Pb4SOSeTe (P2/m, no. 10) by MACE-MPA-0 (machine-learned potential) (remark: doubtful: the cell and its end members may not have kept one structure) => energy of mixing from Pb4S2SeTe and Pb4O2SeTe in the P2/m structure 36.51 meV/atom